Calculated properties

formula, space group, case, method, remark, result
Mo₂Zn(10-10), P-3m1, 15.3 Å thick layer, r2SCAN, -, work function 3.89 eV
SrCaPdGa, Amm2, -, HSE06, doubtful: it includes the strain energy of another functional's geometry, energy of formation -0.60 eV per atom
Ca4GeS5, -, "(100) film, about 9 Å thick (on the ordered crystal's own axes)", HSE06, -, computed band gap 3.06 eV
Ti₂NbSn, Cmcm, -, PET-OMat-S (machine-learned potential), -, shear modulus (Hill average) 55.40 GPa; Young's modulus (Hill average) 144.5 GPa; Poisson's ratio (Hill average) 0.304; longitudinal speed of sound in a polycrystal 5.295 km/s; transverse speed of sound in a polycrystal 2.809 km/s; elastic Debye temperature 355.5 K